Calculated properties

r2SCAN+rVV10 run on 5-layer stack of WS2 in AbA BcB CbC BcB CbC stacking, bottom-up stacking notation, uppercase anions (remark: not checked against measurements) finished: absolute Γ-point VBM position (referenced to the vacuum above) = -5.335 eV, layer 1 character of the valence-band maximum (bottom layer = 1) = 5 %, layer 2 character of the valence-band maximum (bottom layer = 1) = 26 %, layer 3 character of the valence-band maximum (bottom layer = 1) = 38 %, layer 4 character of the valence-band maximum (bottom layer = 1) = 26 %, layer 5 character of the valence-band maximum (bottom layer = 1) = 6 %
HSE06 on r2SCAN+rVV10 geometries run on parallel-stacked bilayer WSe2 in AbA BcB registry, biaxially strained by -2%, stacking written from the bottom layer up, anion sites capitalized (remark: not checked against measurements) finished: valence band edge Ev(K) relative to the vacuum above the top surface = -5.411 eV, layer 1 character of the valence-band maximum (bottom layer = 1) = 0.00 %, layer 2 character of the valence-band maximum (bottom layer = 1) = 100 %, CBM at 0.55 of Γ→K vs. vacuum (top surface) = -3.508 eV, fraction of the CBM probability density in layer 1 from the bottom = 56 %, fraction of the CBM probability density in layer 2 from the bottom = 44 %